Calculated properties

compound	system	theory	remark	computed mean energy of the majority-spin Tc d level in the gap (above the valence band edge) [eV]	computed bottom of the majority-spin Tc d level in the gap (above the valence band edge) [eV]	computed top of the majority-spin Tc d level in the gap (above the valence band edge) [eV]	filling of the majority-spin Tc d level in the gap [%]	share on Tc of the majority-spin Tc d level in the gap [%]
2H-MoSe₂ (P63/mmc) with a substitutional Tc_Mo density of 6.7×10²⁰ cm⁻³ (4.17% of the Mo sublattice)	bulk, neutral dopants in a periodic supercell, pristine r2SCAN+rVV10 lattice constants, C2v site symmetry, SOC neglected	TASK on r2SCAN+rVV10 geometries	not checked against measurements; another form is close in energy, and other methods may prefer it	0.75	0.60	0.82	100	29